Simulation summary

Within PBEsol+U, ZnFeP$_{2}$O$_{7}$ (space group P1) is found to have a highest spin moment of any atom of 3.765 Bohr magnetons.
ZnLuGaSe$_{2}$STe (space group P1) was studied in GGA-PBEsol, where its theoretical band gap E$_{g}$ equals 1.87 eV.
ScAg$_{2}$Si$_{2}$ (space group I4/mmm) was studied in SevenNet-l3i5 (machine-learned potential), where its elastic modulus C$_{44}$ equals 18.59 GPa, its VRH Poisson's ratio equals 0.408, its v$_{L}$ (polycrystal) equals 4.666 km/s, its transverse acoustic velocity v$_{T}$ in polycrystalline form equals 1.836 km/s and its θ$_{D}$^el equals 236.8 K.
Within r2SCAN meta-GGA, CsNa$_{2}$BiBr$_{6}$ (space group R3) ((0001)-plane biaxial strain: +2.4%) is found to have a cell volume per atom of 36.4 Å³ per atom.